DFT results

We ran DFT (PBE) on a C-for-N substitution (site 5 of 6) in Ga2AlN3 (space group #156) (5.56% C doping) and found that its lattice parameter a is 3.188 angstrom, its unit-cell edge length c is 15.61 angstrom, its mean dopant–neighbour distance over the 4 closest atoms is 1.968 angstrom and its ΔV_atom/V_atom is 0.588 %.